Computed values

- tetragonal MgMn3Te4 (#115), V(Mn)^{×} (site 1 of 2), 32-atom cell: PBEsol mean outward relaxation of the nearest neighbours around the defect -0.108 Å, maximum host-atom displacement 0.162 Å
- ullmannite-type NiSbSe, Se(Ni)^{×}, 24-atom cell: PBEsol mean outward relaxation of the nearest neighbours around the defect 0.237 Å, maximum host-atom displacement 0.243 Å